DD-r2SCANH with spin-orbit coupling predicts that CuZn2GaS4 (No. 82) has an excess of the least direct gap over the band gap by DD-r2SCANH of 0.00 eV.
hybrid DFT (HSE06) predicts that Cu2InAlO4 (No. 164) has a theoretical band gap of 2.2 eV.
strained cells' levels (r2SCAN, without spin-orbit coupling) gives ScAlCO (No. 166) (temperature: 300, bands: hse06, carriers: electrons, doping: 19) an electrons' deformation potential of 2.3 eV.
DFT (r2SCAN) predicts that CaSbO3 (No. 146) has a density of 5.00 g/cm³, an energy above competing phases of 136 meV/atom and a cohesive energy of 4.84 eV/atom.
DFT (r2SCAN) gives Ba3W2O9 (No. 167) a lattice thermal conductivity in its best direction at 300 K by the Boltzmann equation in r2SCAN of 1.70 W/(m K).
DFT (r2SCAN) gives RbBiSiS4 (P21/c) a density of 3.92 g/cm³, an energy above competing phases of -24 meV/atom and a cohesive energy of 3.72 eV/atom. In experiments on RbBiSiS4 (monoclinic), the density is 4.015 g/cm³ (153 K, X-ray density).
DFT (r2SCAN) predicts that Y4AsS3(100) surface (No. 139) has a surface energy of 0.7 J/m2.
r2SCAN+rVV10 predicts that CsAuSiS3 (No. 12) has a shear modulus of 8 GPa and a Young's modulus of 20 GPa.
phonons alone in r2SCAN, at 300 K predicts that Mg2RuSi2 (No. 12) has a mean free path of electrons at 300 K in r2SCAN, with any correction for spin-orbit coupling of 6.9 nm and a phonon-limited resistivity at 300 K of 30.62 μΩ cm.
Boltzmann equation in r2SCAN+U gives CuGeO3 (R-3) a share of the lattice thermal conductivity that is tunnelling between modes at 300 K by the Boltzmann equation in r2SCAN+U of 13.49 % and a mean width of the phonons, as a share of their frequency, in r2SCAN+U at 300 K of 1.7 %.
hybrid DFT (HSE06) predicts that Cu2BeGeSe4 (No. 82) has a theoretical least direct gap of 1.57 eV, a theoretical band gap with spin-orbit coupling of 1.47 eV, a density of 5.33 g/cm³ and an energy above competing phases of -9 meV/atom.
strained cells' stresses (r2SCAN+rVV10) predicts that Si3As4 (P-43m) has a longitudinal modulus, as AMSET was given it of 131 GPa.
Boltzmann equation in PET-MAD, on a structure that the potential relaxed and DFT didn't gives ZnGa2O4 (Fd-3m) (temperature: 300) a mean lattice thermal conductivity at 300 K by the Boltzmann equation in a learned potential of 21.18 W/(m K), a lattice thermal conductivity in its best direction at 300 K by the Boltzmann equation in a learned potential of 21.18 W/(m K), a lattice thermal conductivity in its worst direction at 300 K by the Boltzmann equation in a learned potential of 21.18 W/(m K), a ratio of the best direction's lattice thermal conductivity to the worst's at 300 K by the Boltzmann equation in a learned potential of 1.00, a mean lattice thermal conductivity with one isotope of each element at 300 K by the Boltzmann equation in a learned potential of 21.54 W/(m K) and a mean width of the phonons, as a share of their frequency, at 300 K by the Boltzmann equation in a learned potential of 1.60 %. In experiments on ZnGa2O4 (Fd-3m), the thermal conductivity is 22.1 W/(m K) (spinel, single crystal, 298 K).
DFT (r2SCAN) predicts that Ca3Cr2Si4O14 (No. 15) has a largest atomic moment of 2.31 μB, a magnetisation of 0.00 T and a lead of parallel spins over the best other order of -14 meV per magnetic atom.
DFT (r2SCAN) predicts that Ba2TiO4 (P21/c) (remark: without LO-TO splitting) has a top optical phonon of 774 cm-1.
DFT (r2SCAN) predicts that CuHgAuSiS4 (No. 82) has a volume of 20 Å³/atom.